Computed values

| formula | case | method | remark | result |
|---|---|---|---|---|
| isolated Zn⁰–Tl⁰ atom pair | lowest electronic state found, unrestricted calculation | scalar-relativistic r2SCAN | - | Nα − Nβ at R = 0.35 Å 3; Nα − Nβ at R = 0.45 Å 1; Nα − Nβ at R = 0.5 Å 1; Nα − Nβ at R = 0.6 Å 1; Nα − Nβ at R = 0.7 Å 1; Nα − Nβ at R = 0.8 Å 1 |
| isolated Ca⁰–Hg⁰ atom pair | lowest electronic state found, unrestricted calculation | scalar-relativistic PBE0 | unlike r2SCAN's | Nα − Nβ at R = 2.4 Å 0.00 |
| isolated Rh⁰–Lu⁰ atom pair | lowest electronic state found, unrestricted calculation | scalar-relativistic r2SCAN | - | Nα − Nβ at R = 0.35 Å 0.00; Nα − Nβ at R = 0.4 Å 2; Nα − Nβ at R = 0.45 Å 2; Nα − Nβ at R = 0.5 Å 2; Nα − Nβ at R = 0.6 Å 2; Nα − Nβ at R = 0.7 Å 2 |
| isolated As⁰–Zr⁰ atom pair | lowest electronic state found, unrestricted calculation | scalar-relativistic Hartree-Fock | unlike r2SCAN's | Nα − Nβ at R = 1 Å 3 |
| an isolated pair of neutral K and Lu atoms | lowest electronic state found, spin-unrestricted | scalar-relativistic r2SCAN | - | Nα − Nβ at R = 1.8 Å 2; Nα − Nβ at R = 2 Å 2; Nα − Nβ at R = 2.2 Å 2; Nα − Nβ at R = 2.4 Å 2; Nα − Nβ at R = 2.6 Å 2; Nα − Nβ at R = 2.8 Å 2 |
| isolated Mo⁰–Au⁰ atom pair | lowest electronic state found, unrestricted calculation | scalar-relativistic PBE0 | unlike r2SCAN's | Nα − Nβ at R = 1.5 Å 3 |
| isolated Ne⁰–Kr⁰ atom pair | lowest electronic state found, unrestricted calculation | scalar-relativistic r2SCAN | - | Nα − Nβ at R = 1.6 Å 0.00; Nα − Nβ at R = 1.8 Å 0.00; Nα − Nβ at R = 2 Å 0.00; Nα − Nβ at R = 2.2 Å 0.00; Nα − Nβ at R = 2.4 Å 0.00; Nα − Nβ at R = 2.6 Å 0.00 |
| an isolated pair of neutral Rb and Ru atoms | lowest electronic state found, spin-unrestricted | scalar-relativistic PBE0 | unlike r2SCAN's | Nα − Nβ at R = 0.35 Å 3; Nα − Nβ at R = 2.2 Å 1 |
| isolated Ge⁰–Rh⁰ atom pair | lowest electronic state found, unrestricted calculation | scalar-relativistic Hartree-Fock | unlike r2SCAN's | Nα − Nβ at R = 0.6 Å 3; Nα − Nβ at R = 0.7 Å 3; Nα − Nβ at R = 0.8 Å 3; Nα − Nβ at R = 1.1 Å 3 |
| isolated Sc⁰–In⁰ atom pair | lowest electronic state found, unrestricted calculation | scalar-relativistic LDA | unlike r2SCAN's | Nα − Nβ at R = 2.2 Å 2 |
| an isolated pair of neutral P and Rh atoms | lowest electronic state found, spin-unrestricted | scalar-relativistic r2SCAN | - | Nα − Nβ at R = 1.1 Å 2; Nα − Nβ at R = 1.2 Å 2; Nα − Nβ at R = 1.3 Å 2; Nα − Nβ at R = 1.4 Å 0.00; Nα − Nβ at R = 1.5 Å 0.00; Nα − Nβ at R = 1.6 Å 0.00 |
| isolated Zn⁰–Zr⁰ atom pair | lowest electronic state found, unrestricted calculation | scalar-relativistic MP2 | unlike r2SCAN's | Nα − Nβ at R = 1.3 Å 0.00; Nα − Nβ at R = 1.4 Å 0.00; Nα − Nβ at R = 1.5 Å 0.00; Nα − Nβ at R = 1.6 Å 0.00 |